First-principles data

Crystal; System; Method; Ionization energy [eV]
Y2Te2Se; 2D sheet, 2L, parallel, top-layer Te over bottom-layer Y; PBE+D3(BJ); 5.66